According to LAK + defect scattering theory, the vacancy–N complex (V(Ru)–N(i)) in Ru2Si [Pnma] (vacancy on the 4c Ru site whose nearest neighbor is Si at 2.44 Å, in a hole beside the vacant site) (remark: not checked against measurements) has a residual resistivity in the dilute limit (averaged over directions) of 69.1 μΩ cm per at.%.
At the PBEsol + defect scattering theory level, the vacancy–N complex (V(Al)–N(i)) in Al3Hf [I4/mmm] (vacancy on the 4d Al site, in a hole beside the vacant site, D022 structure) (remark: not checked against measurements) shows a residual resistivity in the dilute limit (averaged over directions) of 25.6 μΩ cm per at.%.
At the LAK + defect scattering theory level, the rearranged defect that started as C on the Zr site in dizirconium silicide [I4/mcm] (remark: not checked against measurements; a host atom left its site as it relaxed) shows a residual resistivity in the dilute limit (averaged over directions) of 65.1 μΩ cm per at.%.
According to r2SCAN + defect scattering theory, the vacancy–N complex (V(Lu)–N(i)) in Al2Lu [Fd-3m] (remark: not checked against measurements) has a residual resistivity in the dilute limit of 47.3 μΩ cm per at.%.